DFT results

* V-doped ZnO (P63mc, 6.25% of Zn sites substituted, 2.6×10²¹ cm⁻³), regularly spaced neutral dopants, constrained to the pristine r2SCAN cell, no SO coupling: r2SCAN meta-GGA (remark: not checked against measurements) mean energy of the third-lowest majority-spin V d level in the conduction band above the valence band edge 3.74 eV, bottom of the third-lowest majority-spin V d level in the conduction band (above the valence band edge) 3.59 eV, top of the third-lowest majority-spin V d level in the conduction band (above the valence band edge) 4.05 eV, filling of the third-lowest conduction-band V d level (majority spin) 0.0 %, share on V of the third-lowest majority-spin V d level in the conduction band 71 %